Computed values

Sr₂CoPO₆ in Fm3̄m by PET-OMat-S (machine-learned potential) (remark: without LO-TO splitting) → highest zone-center phonon frequency 706 cm⁻¹
Cu₂NiSn₃ in Cmmm by PET-OMat-S (machine-learned potential) (remark: without LO-TO splitting) → highest zone-center phonon frequency 202 cm⁻¹
MoMnFeGa in P4̄3m by PBEsol (remark: without LO-TO splitting) → highest zone-center phonon frequency 310 cm⁻¹
Rb₂NaNF₆ in Fm3̄m by r2SCAN+D3(BJ) (remark: without LO-TO splitting) → highest zone-center phonon frequency 475 cm⁻¹
GdCu₂Al₃ in P6/mmm by PBEsol (remark: without LO-TO splitting) → highest zone-center phonon frequency 463 cm⁻¹
C₆H₁₆ClN in P31c by r2SCAN+D3(BJ) (remark: without LO-TO splitting) → highest zone-center phonon frequency 3128 cm⁻¹
ScHfIn₄ in F4̄3m by PBEsol (remark: without LO-TO splitting) → highest zone-center phonon frequency 263 cm⁻¹
EuCu2Ga2 in P4/nmm by MACE-MPA-0 (machine-learned potential) (remark: without LO-TO splitting) → highest zone-center phonon frequency 185 cm⁻¹